Relaxed structures from a DFT study of the reaction Fe(CO)5 → Fe(CO)4* + CO (neutral ligand's displacement) on hydroxylated monoclinic HfO2(-111), with 2.3 terminal OH and 2.3 bridging OH per nm²

They can include metastable forms and reference structures, such as a clean host or a free molecule. Learned potentials proposed many of the starting structures, and made any amorphous part.

A slab (C5FeH12Hf36O83), relaxed in r2SCAN+rVV10 with the first 45 atoms held:
137
Lattice="11.8704 0 0 -4.9449 11.0328 0 0 0 30" pbc="T T F"
H 5.751 0.775 6.004
H 0.148 4.439 6
H 6.411 8.122 6.001
O 6.536 0.742 6.556
O 0.933 4.409 6.553
O 7.196 8.091 6.554
H 7.313 2.317 6.789
H 1.708 5.995 6.787
H -3.897 9.674 6.787
O 7.827 3.063 7.194
O 2.221 6.74 7.193
O -3.384 10.418 7.194
O 10.59 0.437 7.717
O 4.985 4.115 7.717
O -0.62 7.793 7.717
O 4.18 0.523 7.891
O -1.425 4.201 7.891
O 4.84 7.878 7.891
O 1.743 1.992 8.309
Hf 9.5 2.307 8.263
O 8.008 5.67 8.308
Hf 3.895 5.984 8.263
O 2.403 9.348 8.307
Hf -1.71 9.662 8.263
Hf 6.26 0.164 8.485
O 8.253 0.694 8.528
Hf 3.756 2.563 8.468
Hf 0.655 3.841 8.484
O 2.648 4.372 8.528
Hf -1.849 6.241 8.467
Hf 6.92 7.519 8.484
O -2.957 8.05 8.527
Hf 4.416 9.918 8.467
Hf 0.508 0.409 8.787
Hf 6.774 4.087 8.787
Hf 1.168 7.764 8.787
O 5.817 2.115 9.188
O 0.213 5.793 9.187
O 6.478 9.47 9.187
O -0.555 2.245 9.378
O 5.71 5.923 9.378
O 0.105 9.6 9.378
O 8.502 3.201 9.729
O 2.897 6.879 9.728
O -2.708 10.556 9.728
O 3.699 2.769 10.44
O -1.904 6.443 10.432
O 4.357 10.12 10.432
O 6.611 0.152 10.789
O 1.012 3.825 10.794
O 7.273 7.503 10.783
O 0.205 0.305 10.94
O 6.47 3.975 10.94
O 0.864 7.652 10.937
Hf 5.486 1.983 11.304
Hf -0.11 5.652 11.294
Hf 6.152 9.331 11.292
Hf 5.996 5.953 11.542
Hf 0.392 9.632 11.544
O 4.224 0.415 11.619
Hf -0.268 2.282 11.565
O -1.38 4.091 11.608
O 4.883 7.767 11.613
O 9.626 1.68 11.684
O 4.02 5.356 11.68
O -1.584 9.039 11.674
Hf 8.518 3.495 11.75
Hf 2.905 7.169 11.752
Hf -2.701 10.855 11.752
Hf 8.36 0.114 11.979
Hf 2.76 3.793 12.001
Hf -2.847 7.479 11.975
O 8.039 5.471 12.347
O 2.427 9.144 12.35
O 1.765 1.797 12.365
O 7.24 1.953 12.51
O 1.63 5.625 12.514
O -3.976 9.311 12.495
O -1.05 6.683 12.841
O 5.208 10.355 12.838
O 4.55 2.998 12.869
O -0.284 2.559 13.601
O 5.988 6.219 13.57
O 0.38 9.891 13.576
O 8.825 3.532 13.93
O 3.196 7.203 13.921
O -2.408 10.873 13.916
O 2.431 3.66 14.102
O -3.18 7.353 14.063
O 3.072 10.999 14.071
Hf 1.462 1.681 14.516
Hf 7.742 5.366 14.489
Hf 2.13 9.035 14.509
O 6.261 8.739 14.738
O 5.602 1.396 14.773
Hf 7.602 1.921 14.77
Hf 4.495 3.208 14.849
O -0.014 5.07 14.78
Hf 1.983 5.603 14.815
Hf -1.11 6.903 14.801
Hf -3.62 9.282 14.798
Hf 5.155 10.558 14.799
O 0.242 0.088 15.003
O 6.529 3.773 14.979
Hf 5.004 7.146 15.029
O 0.905 7.451 15.008
Hf -0.602 10.824 15.035
Hf -1.266 3.476 15.099
O 9.665 1.529 15.357
O 4.063 5.259 15.41
O -1.547 8.928 15.414
O -2.351 5.39 15.547
O 3.255 1.645 15.569
O 3.923 9.017 15.572
O 0.435 2.699 16.112
O 6.684 6.381 16.095
O 1.078 10.068 16.101
H 0.95 3.443 16.521
H 7.203 7.14 16.481
H 1.597 10.818 16.491
O 7.356 1.344 16.73
O 1.72 5.009 16.748
O 7.97 8.665 16.725
H 8.197 1.199 17.173
H 2.524 4.966 17.272
H -3.1 8.628 17.255
O 5.138 3.267 17.404
O 9.579 3.45 17.496
C 6.031 3.584 18.048
C 8.658 3.746 18.126
C 6.5 5.77 19.097
O 5.986 6.789 19.073
Fe 7.294 4.161 19.175
C 6.786 2.895 20.33
C 8.426 4.831 20.396
O 6.467 2.077 21.062
O 9.142 5.263 21.171

A slab (C5FeH12Hf36O83), relaxed in r2SCAN+rVV10 with the first 45 atoms held:
137
Lattice="11.8704 0 0 -4.9449 11.0328 0 0 0 30" pbc="T T F"
H 5.751 0.775 6.004
H 0.148 4.439 6
H 6.411 8.122 6.001
O 6.536 0.742 6.556
O 0.933 4.409 6.553
O 7.196 8.091 6.554
H 7.313 2.317 6.789
H 1.708 5.995 6.787
H -3.897 9.674 6.787
O 7.827 3.063 7.194
O 2.221 6.74 7.193
O -3.384 10.418 7.194
O 10.59 0.437 7.717
O 4.985 4.115 7.717
O -0.62 7.793 7.717
O 4.18 0.523 7.891
O -1.425 4.201 7.891
O 4.84 7.878 7.891
O 1.743 1.992 8.309
Hf 9.5 2.307 8.263
O 8.008 5.67 8.308
Hf 3.895 5.984 8.263
O 2.403 9.348 8.307
Hf -1.71 9.662 8.263
Hf 6.26 0.164 8.485
O 8.253 0.694 8.528
Hf 3.756 2.563 8.468
Hf 0.655 3.841 8.484
O 2.648 4.372 8.528
Hf -1.849 6.241 8.467
Hf 6.92 7.519 8.484
O -2.957 8.05 8.527
Hf 4.416 9.918 8.467
Hf 0.508 0.409 8.787
Hf 6.774 4.087 8.787
Hf 1.168 7.764 8.787
O 5.817 2.115 9.188
O 0.213 5.793 9.187
O 6.478 9.47 9.187
O -0.555 2.245 9.378
O 5.71 5.923 9.378
O 0.105 9.6 9.378
O 8.502 3.201 9.729
O 2.897 6.879 9.728
O -2.708 10.556 9.728
O 3.698 2.769 10.437
O -1.903 6.443 10.433
O 4.358 10.122 10.434
O 6.612 0.148 10.788
O 1.012 3.826 10.792
O 7.272 7.504 10.785
O 0.205 0.3 10.938
O 6.469 3.978 10.941
O 0.868 7.654 10.939
Hf 5.488 1.981 11.302
Hf -0.11 5.653 11.295
Hf 6.149 9.332 11.294
Hf -0.267 2.278 11.546
Hf 0.393 9.632 11.545
O 4.223 0.412 11.618
O -1.379 4.091 11.615
Hf 5.995 5.957 11.557
O 4.883 7.769 11.611
O 9.625 1.681 11.675
Hf 8.511 3.493 11.749
O 4.021 5.358 11.683
O -1.585 9.036 11.674
Hf 2.909 7.172 11.754
Hf -2.7 10.849 11.751
Hf 8.359 0.121 11.985
Hf 2.762 3.792 11.997
Hf -2.848 7.476 11.979
O 8.036 5.473 12.346
O 1.769 1.791 12.359
O 2.432 9.148 12.359
O 7.235 1.953 12.503
O 1.636 5.629 12.512
O -3.98 9.304 12.504
O -1.05 6.684 12.842
O 5.21 10.36 12.847
O 4.549 2.996 12.861
O -0.285 2.535 13.577
O 5.982 6.229 13.587
O 0.382 9.893 13.576
O 8.81 3.52 13.917
O 3.212 7.206 13.935
O -2.413 10.86 13.912
O 2.424 3.654 14.096
O -3.171 7.342 14.073
O 3.081 11.025 14.081
Hf 1.464 1.671 14.507
Hf 7.742 5.359 14.487
Hf 2.134 9.04 14.51
O -0.001 5.07 14.744
O 5.599 1.391 14.77
Hf 7.591 1.933 14.807
Hf 4.488 3.2 14.839
Hf 1.994 5.605 14.803
Hf -1.103 6.888 14.803
O 6.255 8.748 14.77
Hf -3.621 9.276 14.801
Hf 5.152 10.574 14.809
O 0.244 0.089 15.011
Hf -1.258 3.471 15.04
O 6.513 3.777 14.998
O 0.908 7.452 15.001
Hf -0.605 10.818 15.034
Hf 5.003 7.153 15.081
O 9.664 1.568 15.411
O 4.065 5.239 15.402
O -1.546 8.922 15.416
O 3.244 1.629 15.552
O -2.334 5.346 15.556
O 3.919 9.045 15.561
O 0.419 2.71 16.101
O 6.754 6.384 16.066
O 1.079 10.071 16.104
H 0.935 3.458 16.5
H 7.265 7.143 16.462
H 1.592 10.815 16.507
O 1.7 5.026 16.738
O 7.985 8.664 16.74
O 7.327 1.391 16.759
H 8.153 1.325 17.247
H -3.067 8.627 17.244
H 2.488 4.997 17.285
O 4.805 3.129 17.416
O 4.564 7.082 17.705
C 5.278 3.87 18.15
O 8.616 4.117 18.27
C 5.134 6.307 18.343
C 7.61 4.493 18.656
Fe 6.011 5.062 19.238
C 6.821 6.331 20.225
C 5.307 4.294 20.699
O 7.34 7.139 20.836
O 4.845 3.809 21.623

A slab (C5FeH12Hf36O83), relaxed in r2SCAN+rVV10 with the first 45 atoms held:
137
Lattice="11.8704 0 0 -4.9449 11.0328 0 0 0 30" pbc="T T F"
H 5.751 0.775 6.004
H 0.148 4.439 6
H 6.411 8.122 6.001
O 6.536 0.742 6.556
O 0.933 4.409 6.553
O 7.196 8.091 6.554
H 7.313 2.317 6.789
H 1.708 5.995 6.787
H -3.897 9.674 6.787
O 7.827 3.063 7.194
O 2.221 6.74 7.193
O -3.384 10.418 7.194
O 10.59 0.437 7.717
O 4.985 4.115 7.717
O -0.62 7.793 7.717
O 4.18 0.523 7.891
O -1.425 4.201 7.891
O 4.84 7.878 7.891
O 1.743 1.992 8.309
Hf 9.5 2.307 8.263
O 8.008 5.67 8.308
Hf 3.895 5.984 8.263
O 2.403 9.348 8.307
Hf -1.71 9.662 8.263
Hf 6.26 0.164 8.485
O 8.253 0.694 8.528
Hf 3.756 2.563 8.468
Hf 0.655 3.841 8.484
O 2.648 4.372 8.528
Hf -1.849 6.241 8.467
Hf 6.92 7.519 8.484
O -2.957 8.05 8.527
Hf 4.416 9.918 8.467
Hf 0.508 0.409 8.787
Hf 6.774 4.087 8.787
Hf 1.168 7.764 8.787
O 5.817 2.115 9.188
O 0.213 5.793 9.187
O 6.478 9.47 9.187
O -0.555 2.245 9.378
O 5.71 5.923 9.378
O 0.105 9.6 9.378
O 8.502 3.201 9.729
O 2.897 6.879 9.728
O -2.708 10.556 9.728
O 3.699 2.771 10.438
O -1.904 6.444 10.434
O 4.358 10.121 10.433
O 6.611 0.149 10.787
O 1.013 3.827 10.792
O 7.273 7.502 10.786
O 0.206 0.3 10.939
O 6.469 3.98 10.94
O 0.866 7.652 10.939
Hf 5.486 1.982 11.303
Hf -0.11 5.653 11.296
Hf 6.151 9.33 11.293
Hf -0.266 2.279 11.544
Hf 0.392 9.632 11.543
O 4.222 0.412 11.615
O -1.379 4.092 11.613
Hf 5.995 5.957 11.56
O 4.883 7.768 11.613
O 9.626 1.683 11.674
Hf 8.511 3.496 11.749
O 4.021 5.358 11.685
O -1.585 9.034 11.674
Hf 2.909 7.171 11.754
Hf -2.7 10.847 11.752
Hf 8.36 0.123 11.98
Hf 2.763 3.791 12
Hf -2.849 7.473 11.982
O 1.77 1.791 12.359
O 8.033 5.474 12.352
O 2.431 9.147 12.355
O 7.236 1.956 12.499
O 1.634 5.628 12.514
O -3.98 9.3 12.505
O -1.052 6.679 12.848
O 5.213 10.361 12.842
O 4.55 2.997 12.865
O -0.28 2.542 13.574
O 5.983 6.232 13.594
O 0.379 9.894 13.572
O 8.811 3.522 13.916
O 3.21 7.203 13.934
O -2.413 10.858 13.91
O 2.429 3.657 14.101
O -3.173 7.338 14.08
O 3.081 11.03 14.069
Hf 1.465 1.67 14.505
Hf 7.738 5.358 14.497
Hf 2.129 9.042 14.503
O 5.599 1.39 14.765
Hf 7.591 1.931 14.799
Hf 4.491 3.199 14.85
O 0 5.073 14.761
Hf 1.993 5.607 14.804
Hf -1.106 6.888 14.81
O 6.256 8.748 14.774
Hf -3.62 9.275 14.803
Hf 5.153 10.577 14.801
O 0.245 0.09 15.009
Hf -1.257 3.47 15.036
O 6.515 3.775 14.994
O 0.907 7.452 15.002
Hf -0.605 10.818 15.033
Hf 5 7.159 15.082
O 9.671 1.571 15.404
O 4.067 5.245 15.422
O -1.545 8.921 15.416
O 3.241 1.625 15.548
O 3.913 9.058 15.537
O -2.338 5.339 15.566
O 0.419 2.709 16.101
O 6.734 6.375 16.092
O 1.079 10.07 16.099
H 0.939 3.454 16.5
H 7.25 7.142 16.468
H 1.596 10.816 16.497
O 7.349 1.35 16.741
O 1.731 5.021 16.747
O 7.985 8.66 16.739
H 8.178 1.267 17.22
H 2.57 4.957 17.211
H -3.07 8.612 17.246
O 4.891 2.946 17.357
O 4.63 7.425 17.689
C 5.056 3.737 18.176
C 4.891 6.552 18.395
O 8.112 5.227 18.602
C 7.001 5.189 18.838
Fe 5.258 5.082 19.294
C 3.563 4.936 19.874
O 2.495 4.838 20.255
C 5.792 4.975 21.012
O 6.13 4.902 22.1

A slab (C5FeH12Hf36O83), relaxed in r2SCAN+rVV10 with the first 45 atoms held:
137
Lattice="11.8704 0 0 -4.9449 11.0328 0 0 0 30" pbc="T T F"
H 5.751 0.775 6.004
H 0.148 4.439 6
H 6.411 8.122 6.001
O 6.536 0.742 6.556
O 0.933 4.409 6.553
O 7.196 8.091 6.554
H 7.313 2.317 6.789
H 1.708 5.995 6.787
H -3.897 9.674 6.787
O 7.827 3.063 7.194
O 2.221 6.74 7.193
O -3.384 10.418 7.194
O 10.59 0.437 7.717
O 4.985 4.115 7.717
O -0.62 7.793 7.717
O 4.18 0.523 7.891
O -1.425 4.201 7.891
O 4.84 7.878 7.891
O 1.743 1.992 8.309
Hf 9.5 2.307 8.263
O 8.008 5.67 8.308
Hf 3.895 5.984 8.263
O 2.403 9.348 8.307
Hf -1.71 9.662 8.263
Hf 6.26 0.164 8.485
O 8.253 0.694 8.528
Hf 3.756 2.563 8.468
Hf 0.655 3.841 8.484
O 2.648 4.372 8.528
Hf -1.849 6.241 8.467
Hf 6.92 7.519 8.484
O -2.957 8.05 8.527
Hf 4.416 9.918 8.467
Hf 0.508 0.409 8.787
Hf 6.774 4.087 8.787
Hf 1.168 7.764 8.787
O 5.817 2.116 9.188
O 0.213 5.793 9.187
O 6.478 9.47 9.187
O -0.556 2.245 9.378
O 5.71 5.923 9.378
O 0.104 9.6 9.378
O 8.502 3.201 9.728
O 2.897 6.879 9.728
O -2.708 10.556 9.728
O 3.7 2.765 10.433
O -1.908 6.441 10.431
O 4.36 10.126 10.44
O 6.617 0.148 10.795
O 1.008 3.823 10.783
O 7.271 7.509 10.789
O 0.205 0.297 10.94
O 6.469 3.974 10.938
O 0.865 7.659 10.939
Hf 5.495 1.975 11.296
Hf -0.113 5.652 11.291
Hf 6.144 9.339 11.305
Hf -0.269 2.275 11.543
Hf 5.997 5.956 11.543
O 4.225 0.413 11.607
O -1.382 4.089 11.614
O 4.883 7.77 11.616
Hf 0.392 9.637 11.565
O 9.625 1.679 11.682
O 4.021 5.36 11.676
O -1.586 9.036 11.683
Hf 8.509 3.492 11.751
Hf 2.904 7.177 11.751
Hf -2.692 10.851 11.751
Hf 8.367 0.115 12.004
Hf 2.758 3.799 11.977
Hf -2.85 7.469 11.976
O 1.773 1.792 12.35
O 8.031 5.469 12.347
O 2.425 9.152 12.363
O 7.235 1.947 12.515
O 1.63 5.631 12.494
O -3.972 9.309 12.513
O 4.552 3.002 12.845
O -1.056 6.681 12.834
O 5.21 10.351 12.874
O -0.275 2.539 13.57
O 5.987 6.22 13.574
O 0.373 9.912 13.601
O 8.797 3.532 13.918
O 3.198 7.194 13.913
O -2.384 10.887 13.931
O 2.423 3.67 14.067
O -3.189 7.324 14.066
O 3.088 11.014 14.103
Hf 1.474 1.685 14.495
Hf 7.733 5.359 14.507
Hf 2.123 9.036 14.513
O -0.008 5.063 14.726
O 5.587 1.393 14.786
Hf 7.586 1.928 14.813
Hf 4.491 3.221 14.805
Hf 1.985 5.606 14.792
Hf -1.11 6.881 14.794
O 6.262 8.753 14.785
Hf -3.614 9.278 14.763
Hf 5.151 10.566 14.86
O 0.262 0.094 14.99
Hf -1.265 3.47 15.022
O 6.506 3.774 15.004
Hf 5.002 7.144 15.037
O 0.9 7.444 14.996
Hf -0.604 10.827 15.105
O 9.664 1.588 15.393
O 4.055 5.249 15.411
O -1.545 8.891 15.374
O 3.247 1.706 15.562
O -2.343 5.344 15.571
O 3.914 8.996 15.568
O 0.411 2.709 16.102
O 6.679 6.382 16.099
O 1.107 10.051 16.106
H 0.925 3.479 16.473
H 7.209 7.131 16.481
H 1.619 10.795 16.519
O 7.333 1.33 16.745
O 1.686 5.006 16.716
O -3.829 8.63 16.711
H -2.953 8.461 17.071
H 8.14 1.278 17.264
H 2.466 4.964 17.275
O 5.66 10.716 17.416
O -1.408 10.86 17.592
C 6.569 10.915 18.094
C -2.366 10.993 18.223
C 1.054 1.89 19.004
O 1.063 3.027 19.019
Fe 1.068 0.093 19.133
C -3.881 9.359 19.466
O 7.986 8.256 19.744
C 0.998 0.335 20.91
O 0.954 0.487 22.042

A slab (C4FeH12Hf36O82), relaxed in r2SCAN+rVV10 with the first 45 atoms held:
135
Lattice="11.8704 0 0 -4.9449 11.0328 0 0 0 30" pbc="T T F"
H 5.751 0.775 6.004
H 0.148 4.439 6
H 6.411 8.122 6.001
O 6.536 0.742 6.556
O 0.933 4.409 6.553
O 7.196 8.091 6.554
H 7.313 2.317 6.789
H 1.708 5.995 6.787
H -3.897 9.674 6.787
O 7.827 3.063 7.194
O 2.221 6.74 7.193
O -3.384 10.418 7.194
O 10.59 0.437 7.717
O 4.985 4.115 7.717
O -0.62 7.793 7.717
O 4.18 0.523 7.891
O -1.425 4.201 7.891
O 4.84 7.878 7.891
O 1.743 1.992 8.309
Hf 9.5 2.307 8.263
O 8.008 5.67 8.308
Hf 3.895 5.984 8.263
O 2.403 9.348 8.307
Hf -1.71 9.662 8.263
Hf 6.26 0.164 8.485
O 8.253 0.694 8.528
Hf 3.756 2.563 8.468
Hf 0.655 3.841 8.484
O 2.648 4.372 8.528
Hf -1.849 6.241 8.467
Hf 6.92 7.519 8.484
O -2.957 8.05 8.527
Hf 4.416 9.918 8.467
Hf 0.508 0.409 8.787
Hf 6.774 4.087 8.787
Hf 1.168 7.764 8.787
O 5.817 2.115 9.188
O 0.213 5.793 9.187
O 6.478 9.47 9.187
O -0.555 2.245 9.378
O 5.71 5.923 9.378
O 0.105 9.6 9.378
O 8.502 3.201 9.729
O 2.897 6.879 9.728
O -2.708 10.556 9.728
O 3.702 2.765 10.43
O -1.909 6.447 10.43
O 4.364 10.136 10.441
O 6.62 0.147 10.8
O 1.009 3.821 10.778
O 7.275 7.52 10.793
O 0.206 0.294 10.947
O 6.47 3.976 10.939
O 0.862 7.66 10.939
Hf 5.501 1.975 11.293
Hf -0.112 5.651 11.286
Hf 6.139 9.343 11.307
Hf -0.268 2.277 11.546
Hf 5.998 5.96 11.542
O 4.225 0.413 11.603
O -1.384 4.089 11.597
O 4.88 7.768 11.596
Hf 0.39 9.638 11.57
O 9.631 1.677 11.699
O 4.027 5.358 11.681
Hf 2.903 7.172 11.748
O -1.591 9.037 11.686
Hf 8.511 3.493 11.753
Hf -2.688 10.855 11.752
Hf 8.368 0.114 12.016
Hf 2.756 3.799 11.971
Hf -2.85 7.467 11.978
O 1.777 1.792 12.349
O 8.032 5.474 12.343
O 2.426 9.15 12.354
O 7.237 1.951 12.515
O 1.627 5.629 12.484
O -3.974 9.311 12.546
O 4.55 2.991 12.836
O -1.062 6.673 12.831
O 5.197 10.314 12.886
O -0.254 2.584 13.562
O 6.005 6.265 13.571
O 0.369 9.909 13.608
O 8.806 3.556 13.92
O 3.203 7.179 13.9
O -2.364 10.887 13.935
O 2.431 3.684 14.057
O -3.189 7.334 14.079
O 3.073 11.012 14.119
Hf 1.474 1.697 14.496
Hf 7.742 5.365 14.502
Hf 2.133 9.023 14.489
O -0.003 5.067 14.733
Hf -3.603 9.297 14.743
O 5.599 1.403 14.824
Hf 7.613 1.947 14.823
Hf 4.492 3.234 14.789
Hf 1.988 5.604 14.799
Hf -1.097 6.877 14.788
O 0.264 0.094 14.93
O 6.297 8.758 14.899
Hf 5.139 10.575 14.879
Hf -1.257 3.473 15.035
O 6.5 3.789 14.956
Hf 5.002 7.145 15.044
O 0.904 7.442 14.988
Hf -0.591 10.856 15.12
O 9.692 1.574 15.298
O 4.065 5.255 15.411
O -1.56 8.884 15.389
O 3.251 1.724 15.535
O 3.908 8.968 15.542
O -2.338 5.358 15.575
O 0.415 2.704 16.096
O 6.669 6.343 16.116
O 1.145 10.028 16.093
H 0.932 3.448 16.504
H 7.191 7.052 16.551
H 1.68 10.675 16.585
O 1.702 5.005 16.721
O 7.496 1.631 16.797
O -3.701 8.56 16.823
H -2.79 8.259 16.931
H 6.729 1.876 17.32
H 2.48 4.976 17.283
O 5.485 10.636 17.286
O -1.122 10.897 17.497
C 6.528 10.395 17.739
C -2.181 10.527 17.833
Fe -3.754 9.944 18.343
C 1.121 0.159 19.571
C -3.774 8.597 19.55
O 8.079 7.75 20.316
O 1.078 0.982 20.363

A slab (C4FeH12Hf36O82), relaxed in r2SCAN+rVV10 with the first 45 atoms held:
135
Lattice="11.8704 0 0 -4.9449 11.0328 0 0 0 30" pbc="T T F"
H 5.751 0.775 6.004
H 0.148 4.439 6
H 6.411 8.122 6.001
O 6.536 0.742 6.556
O 0.933 4.409 6.553
O 7.196 8.091 6.554
H 7.313 2.317 6.789
H 1.708 5.995 6.787
H -3.897 9.674 6.787
O 7.827 3.063 7.194
O 2.221 6.74 7.193
O -3.384 10.418 7.194
O 10.59 0.437 7.717
O 4.985 4.115 7.717
O -0.62 7.793 7.717
O 4.18 0.523 7.891
O -1.425 4.201 7.891
O 4.84 7.878 7.891
O 1.743 1.992 8.309
Hf 9.5 2.307 8.263
O 8.008 5.67 8.308
Hf 3.895 5.984 8.263
O 2.403 9.348 8.307
Hf -1.71 9.662 8.263
Hf 6.26 0.164 8.485
O 8.253 0.694 8.528
Hf 3.756 2.563 8.468
Hf 0.655 3.841 8.484
O 2.648 4.372 8.528
Hf -1.849 6.241 8.467
Hf 6.92 7.519 8.484
O -2.957 8.05 8.527
Hf 4.416 9.918 8.467
Hf 0.508 0.409 8.787
Hf 6.774 4.087 8.787
Hf 1.168 7.764 8.787
O 5.817 2.116 9.188
O 0.213 5.793 9.187
O 6.478 9.47 9.187
O -0.556 2.245 9.378
O 5.71 5.923 9.378
O 0.104 9.6 9.378
O 8.502 3.201 9.728
O 2.897 6.879 9.728
O -2.708 10.556 9.728
O 3.701 2.765 10.432
O -1.91 6.443 10.43
O 4.364 10.13 10.44
O 6.617 0.147 10.799
O 1.009 3.821 10.779
O 7.274 7.518 10.793
O 0.208 0.293 10.946
O 6.47 3.976 10.938
O 0.861 7.659 10.939
Hf 5.497 1.977 11.295
Hf -0.111 5.65 11.287
Hf 6.14 9.341 11.307
Hf -0.267 2.275 11.545
Hf 5.996 5.959 11.542
O 4.223 0.414 11.605
O -1.382 4.089 11.604
O 4.881 7.769 11.604
Hf 0.388 9.638 11.57
O 9.63 1.676 11.691
O 4.024 5.361 11.677
O -1.594 9.036 11.682
Hf 8.512 3.492 11.751
Hf 2.901 7.175 11.75
Hf -2.689 10.855 11.752
Hf 8.369 0.112 12.006
Hf 2.758 3.801 11.975
Hf -2.851 7.465 11.978
O 8.03 5.471 12.345
O 1.776 1.793 12.351
O 2.423 9.151 12.356
O 7.239 1.95 12.511
O 1.627 5.629 12.486
O -3.976 9.31 12.545
O 4.554 3.004 12.84
O -1.063 6.675 12.83
O 5.206 10.322 12.884
O -0.267 2.56 13.566
O 5.999 6.253 13.573
O 0.36 9.902 13.604
O 8.803 3.544 13.915
O 3.198 7.181 13.903
O -2.375 10.886 13.936
O 2.428 3.681 14.062
O -3.195 7.329 14.078
O 3.086 11.016 14.1
Hf 1.474 1.695 14.499
Hf 7.738 5.359 14.503
Hf 2.119 9.032 14.499
O -0.005 5.066 14.727
Hf -3.607 9.295 14.738
O 5.592 1.397 14.776
Hf 7.593 1.933 14.808
Hf 4.493 3.23 14.8
Hf 1.987 5.604 14.8
Hf -1.101 6.877 14.787
O 0.258 0.095 14.947
O 6.289 8.762 14.891
Hf 5.137 10.575 14.877
Hf -1.259 3.474 15.027
O 6.508 3.778 14.985
Hf 4.996 7.144 15.041
O 0.9 7.441 14.994
Hf -0.591 10.853 15.125
O 9.667 1.596 15.361
O 4.063 5.256 15.411
O -1.568 8.879 15.382
O 3.253 1.72 15.537
O 3.907 8.977 15.538
O -2.342 5.353 15.574
O 0.412 2.708 16.094
O 6.667 6.347 16.11
O 1.134 10.049 16.083
H 0.929 3.454 16.501
H 7.19 7.056 16.545
H 1.637 10.782 16.521
O 7.346 1.339 16.733
O 1.697 5.004 16.722
O -3.708 8.561 16.817
H -2.795 8.264 16.925
H 8.136 1.292 17.278
H 2.474 4.972 17.287
O 5.458 10.64 17.308
O -1.178 10.874 17.492
C 6.499 10.376 17.76
C -2.227 10.512 17.857
Fe -3.796 9.907 18.368
C -3.81 8.528 19.538
C 1.069 0.083 19.633
O 8.043 7.658 20.278
O 1.016 0.881 20.452

A slab (C4FeH12Hf36O82), relaxed in r2SCAN+rVV10 with the first 45 atoms held:
135
Lattice="11.8704 0 0 -4.9449 11.0328 0 0 0 30" pbc="T T F"
H 5.751 0.775 6.004
H 0.148 4.439 6
H 6.411 8.122 6.001
O 6.536 0.742 6.556
O 0.933 4.409 6.553
O 7.196 8.091 6.554
H 7.313 2.317 6.789
H 1.708 5.995 6.787
H -3.897 9.674 6.787
O 7.827 3.063 7.194
O 2.221 6.74 7.193
O -3.384 10.418 7.194
O 10.59 0.437 7.717
O 4.985 4.115 7.717
O -0.62 7.793 7.717
O 4.18 0.523 7.891
O -1.425 4.201 7.891
O 4.84 7.878 7.891
O 1.743 1.992 8.309
Hf 9.5 2.307 8.263
O 8.008 5.67 8.308
Hf 3.895 5.984 8.263
O 2.403 9.348 8.307
Hf -1.71 9.662 8.263
Hf 6.26 0.164 8.485
O 8.253 0.694 8.528
Hf 3.756 2.563 8.468
Hf 0.655 3.841 8.484
O 2.648 4.372 8.528
Hf -1.849 6.241 8.467
Hf 6.92 7.519 8.484
O -2.957 8.05 8.527
Hf 4.416 9.918 8.467
Hf 0.508 0.409 8.787
Hf 6.774 4.087 8.787
Hf 1.168 7.764 8.787
O 5.817 2.115 9.188
O 0.213 5.793 9.187
O 6.478 9.47 9.187
O -0.555 2.245 9.378
O 5.71 5.923 9.378
O 0.105 9.6 9.378
O 8.502 3.201 9.729
O 2.897 6.879 9.728
O -2.708 10.556 9.728
O 3.698 2.774 10.438
O -1.904 6.438 10.43
O 4.358 10.123 10.434
O 6.612 0.149 10.789
O 1.014 3.826 10.795
O 7.272 7.504 10.783
O 0.205 0.304 10.941
O 6.468 3.977 10.941
O 0.866 7.653 10.936
Hf 5.484 1.984 11.307
Hf -0.106 5.65 11.293
Hf 6.149 9.334 11.294
Hf 5.996 5.956 11.547
Hf 0.392 9.634 11.544
O 4.222 0.413 11.613
Hf -0.267 2.284 11.565
O -1.38 4.09 11.61
O 4.883 7.768 11.609
O 9.63 1.676 11.682
Hf 8.518 3.484 11.746
O 4.027 5.361 11.695
Hf 2.904 7.174 11.75
O -1.588 9.041 11.668
Hf -2.702 10.858 11.751
Hf 8.358 0.115 11.986
Hf 2.765 3.791 12.006
Hf -2.845 7.482 11.965
O 8.04 5.464 12.338
O 1.761 1.799 12.366
O 2.427 9.149 12.351
O 7.242 1.95 12.502
O 1.636 5.629 12.514
O -3.982 9.311 12.5
O -1.043 6.691 12.83
O 4.539 2.987 12.865
O 5.207 10.347 12.853
O -0.288 2.559 13.603
O 6.018 6.257 13.586
O 0.374 9.887 13.575
O 8.824 3.527 13.93
O 3.21 7.221 13.919
O -2.413 10.864 13.903
O -3.181 7.352 14.045
O 2.432 3.657 14.11
O 3.072 11.007 14.079
Hf 1.455 1.674 14.516
Hf 7.76 5.347 14.453
Hf 2.129 9.049 14.511
O 5.594 1.393 14.755
Hf 7.593 1.924 14.794
O -0.004 5.072 14.778
Hf 1.985 5.605 14.817
Hf -1.096 6.914 14.785
O 6.263 8.724 14.778
Hf -3.618 9.274 14.778
Hf 5.152 10.563 14.817
Hf 4.48 3.193 14.861
O 6.511 3.784 14.922
O 0.243 0.077 15.011
Hf 4.977 7.147 15.03
O 0.916 7.455 15.004
Hf -0.608 10.825 15.038
Hf -1.262 3.473 15.105
O 9.67 1.537 15.368
O 4.076 5.283 15.372
O -1.555 8.929 15.408
O -2.334 5.407 15.49
O 3.241 1.617 15.553
O 3.919 9.019 15.579
O 0.433 2.699 16.113
O 1.076 10.075 16.098
O 6.749 6.346 16.196
H 7.274 7.19 16.45
H 0.953 3.437 16.527
H 1.588 10.819 16.507
O 7.32 1.367 16.726
O 1.744 4.996 16.737
O 7.974 8.565 16.693
H -3.108 8.503 17.24
H 8.113 1.347 17.269
O 4.805 3.365 17.293
H 2.528 4.938 17.29
O 9.362 3.708 17.539
C 5.59 4.188 17.56
C 8.457 4.435 17.655
Fe 6.912 5.243 18.005
C 6.772 6.828 18.893
O 6.659 7.766 19.537
C 6.946 4.456 19.558
O 6.965 3.936 20.578
